Calculated properties

- diamond cubic silicon (space group Fd-3m, no. 227), substitutional Au dopant: r2SCAN with HSE06 band edges most positive thermodynamically stable charge state 1 e, lower limit of the stable charge states -1 e
- aqueous cleavage of the Si-Si bond of SiH3-SiH3 (a cluster model of silicon) by HF with H3O⁺, direct reaction with 1 M pre-associated etchant without forming an adduct, 3 extra explicit solvent waters: DLPNO-CCSD(T)/CBS//B3LYP-D4 plus ωB97M-V/SMD solvation (remark: this method missed its lab check) G_rel of the reactant complex (RC) at 25 °C, with the infinitely separated reactants set to zero 32.4 kJ/mol, ΔG(separated reactants → TS, 25 °C) for concerted Si–F formation, Si–Si cleavage and 3 H transfers 145.3 kJ/mol, product-complex free energy at 25 °C, referenced to the free reactants -54.7 kJ/mol
- second intermediate in the aqueous cleavage of the Si-O bond of Si(OSiH3)F2-OSiH3 (a cluster model of SiO2) by water (helped by F⁻), 3 further explicit waters, etchant at 1 mol/L, associative path; at this point: adduct: B3LYP-D4/C-PCM Si–O(leaving group) distance 1.676 Å
- wurtzite AlN doped with 8.33% Gd on the cation sites, 0% biaxially strained (0001) film, disorder represented by a single Al44Gd4N48 SQS, concerted polarization flip through the flat-layered hexagonal structure: DFT (r2SCAN) (remark: the same calculation in r2SCAN+rVV10 missed its lab check; real films switch at far lower fields) forward intrinsic coercive field (maximum-slope estimate from the switching path) 35.5 MV/cm, ideal coercive field from the steepest point of the switching energy profile, backward 35.3 MV/cm
- a-InGaO (In:Ga = 3:1), O atom (bonded to 4 In; 3.12 Å from the defect) at interstitial H (charge +1; as a hydroxyl; nearest metals Ga at 2.3 Å, In at 2.6 Å, In at 2.8 Å, In at 3.0 Å and In at 3.0 Å): LAK on r2SCAN geometries (remark: such values missed their lab check; a learned potential made the glass) oxygen-17 quadrupolar coupling C_Q 2.97 MHz
- a-InGaO (In:Ga = 2:1), Ga atom (bonded to 5 O; 2.51 Å from the defect) at interstitial H (charge +1; as a hydroxyl; nearest metals Ga at 2.5 Å, Ga at 2.6 Å, Ga at 2.6 Å, In at 2.8 Å and In at 2.9 Å): HSE06 on r2SCAN geometries (remark: such values missed their lab check; a learned potential made the glass) ⁷¹Ga C_Q -24.3 MHz
- adlayer of atomic Si on Si/Ti-terminated C54-TiSi2(131) (axes a < b < c), slab cell with a surface area of 1.11 nm²: RPBE//rev-vdW-DF2 (remark: not checked against measurements; the surface itself rearranges; at best metastable in rev-vdW-DF2) E_form per adsorbate (mean, 18.1 nm⁻², reference states SiH4(g), H2(g)) 0.20 eV
- amorphous In-Ga-Zn oxide (In:Ga:Zn = 2:3:1), Ga atom (bonded to 4 O; 3.77 Å from the defect) at an O vacancy (charge 0; the missing O was bonded to 1 In and 2 Ga; nearest metals Ga at 1.4 Å, Ga at 1.7 Å, In at 2.3 Å, Ga at 3.5 Å and Zn at 3.6 Å): DFT (r2SCAN) (remark: such values missed their lab check; a learned potential made the glass) ⁷¹Ga C_Q -8.8 MHz, EFG tensor asymmetry 0.65